First-principles data

| formula | space group | functional | remark | magnetization M [Bohr magnetons per atom] |
|---|---|---|---|---|
| InAl$_3$S$_4$ | #194 | r2SCAN+rVV10 | - | 0.00 |
| Sc3O4 | Cmcm | r²SCAN | - | 0.00 |
| Tl2CaCdF6 | P4/mmm | r2SCAN+rVV10 | - | 0.00 |
| Be3Sc2Si6O18 | P6/mcc | PBEsol | - | 0.00 |
| Co3Ir3Al2 | P4/mmm | r²SCAN | - | 0.85 |
| KAu$_4$In$_6$ | #187 | r²SCAN | - | 0.00 |
| MnGe$_7$V$_8$O$_{32}$ | #42 | r2SCAN+U | - | 0.00 |
| Sr$_2$Si$_5$N$_8$ | #9 | r2SCAN+rVV10 | - | 0.00 |
| PdBi$_2$ | #58 | r²SCAN | - | 0.00 |
| Cr$_2$MoO$_6$ | #150 | r2SCAN+U | - | 0.67 |
| Ba$_2$AuI$_3$ | #11 | r2SCANh | - | 0.00 |
| CuAs | #194 | r²SCAN | - | 0.00 |
| K$_2$F | #194 | r²SCAN | - | 0.00 |
| Sc3Al2 | P42/mnm | PBEsol | - | 0.00 |
| Cu$_2$FeInSe$_4$ | #121 | r2SCAN+rVV10 | - | 0.00 |
| Li4MgO3 | C2/c | HSEsol | - | 0.00 |
| LiCaB$_9$ | #12 | r²SCAN | - | 0.00 |
| Li$_4$MgGa$_2$SnO$_8$ | #96 | r²SCAN | - | 0.00 |
| LiRh$_3$Ga$_2$ | #65 | r²SCAN | - | 0.00 |
| Sc$_4$Zr$_5$W$_2$C$_8$ | #12 | r²SCAN | the magnetic order is undecided | 0.05 |
| KIn$_3$C$_2$ | #47 | r²SCAN | - | 0.00 |
| Ag$_{47}$InS$_{24}$ | #38 | r2SCANh | - | 0.00 |
| tetragonal BaO2 | I4/mmm | r²SCAN | - | 0.00 |
| Mg$_3$Pt$_3$Au$_2$Be | #189 | r²SCAN | - | 0.00 |
| thallium oxychloride (TlOCl) | #59 | optB86b-vdW | - | 0.00 |
| Mg$_7$MnO$_8$ | #225 | r2SCAN+U | - | 0.00 |
| Sc$_4$Hf$_{11}$NbN$_{16}$ | #123 | LDA | - | 0.00 |
| Cs16Ag8Bi7AuCl48 | I4/mmm | r²SCAN | - | 0.00 |
| TaVO5 | Pnma | r2SCAN+U | - | 0.00 |
| magnesium sulfide (MgS) | #194 | r2SCAN+rVV10 | - | 0.00 |
| BaMg$_2$Pd | #63 | r²SCAN | - | 0.00 |
| Hg(HF)(OH)F | #4 | r2SCAN+rVV10 | - | 0.00 |